r2SCAN+rVV10 gives a free-standing (0001) film of 9 cation layers cut from layered hexagonal (P63/mmc) AlN (3.3 x 3.3 x 4.1 Å reference cell for hkl, uncovered surfaces) (remark: not checked against measurements) a mean bond distance from surface N to its 4 nearest-neighbor cations of 1.95 Å and a mean Bader charge of 4-coordinate nitrogen at the surface of -2.40 e.
r2SCAN+rVV10 predicts that a substrate-free HfO2 film with a thickness of 6 cation layers, cut parallel to the (100) plane of the polar Pca21 crystal (polar axis ∥ c, 1 (3 O → 2 N)/25 Å² per face) (remark: not checked against measurements) has a mean bond length of N bound to 4 cations (inside the film) of 2.03 Å and a mean Bader charge of N bound to 4 cations (inside the film) of -1.60 e.
r2SCAN+rVV10 gives a free-standing (100) film of 6 cation layers cut from monoclinic (P21/c) ZrO2 (with 1 × (3 O replaced by 2 N) on each face per 28 Å² cell) (remark: not checked against measurements) a mean bond distance from surface N to its 4 nearest-neighbor cations of 2.12 Å, a mean Bader charge of 4-coordinate nitrogen at the surface of -1.66 e, a mean bond distance from surface O to its 2 nearest-neighbor cations of 2.03 Å, a mean Bader charge of 2-coordinate oxygen at the surface of -1.29 e, a mean bond distance from surface O to its 4 nearest-neighbor cations of 2.23 Å and a mean Bader charge of 4-coordinate oxygen at the surface of -1.40 e.
r2SCAN+rVV10 predicts that a free-standing (11-20)-cut membrane of corundum-structured Al2O3 (R-3c) comprising 6 cationic layers (Miller indices referred to a 4.8 × 4.8 × 13.0 Å cell, NH substituted for O, 2 per 36 Å² surface cell on each side) (remark: not checked against measurements) has a mean bond distance from surface N to its 4 nearest-neighbor cations of 1.91 Å, a mean Bader charge of 4-coordinate nitrogen at the surface of -2.34 e, a mean bond distance from surface NH2 to its 2 neighbouring cations of 1.97 Å, an average Bader charge of surface NH2 bonded to 2 cations of -0.81 e, a mean bond distance from surface O to its 3 nearest-neighbor cations of 1.86 Å and a mean Bader charge of 3-coordinate oxygen at the surface of -1.66 e.
r2SCAN+rVV10 gives a vacuum-separated Hf0.5Zr0.5O2 (100) slab containing 6 cation layers and constructed from the monoclinic structure (space group P21/c) (alternating Hf/Zr layers, NH substituted for O at 1 site(s) per 27 Å² cell on each side) (remark: not checked against measurements) a mean bond length of N bound to 4 cations (inside the film) of 2.11 Å and a mean Bader charge of N bound to 4 cations (inside the film) of -1.63 e.
r2SCAN+rVV10 predicts that a (11-20) slab in vacuum with 10 cation layers cleaved from bulk wurtzite ZnO (space group P6_3mc) (oxygen replaced with nitrogen on both faces, 1 × (3 out, 2 in) per face per 29 Å² cell) (remark: not checked against measurements) has a mean bond length of N bound to 4 cations (inside the film) of 1.91 Å and a mean Bader charge of N bound to 4 cations (inside the film) of -1.43 e.
r2SCAN+rVV10 gives a free-standing (0001) film of 10 cation layers cut from layered hexagonal (P63/mmc) GaN (3.3 x 3.3 x 4.7 Å reference cell for hkl, uncovered surfaces) (remark: not checked against measurements) a mean bond distance from surface N to its 4 nearest-neighbor cations of 2.01 Å and a mean Bader charge of 4-coordinate nitrogen at the surface of -1.61 e.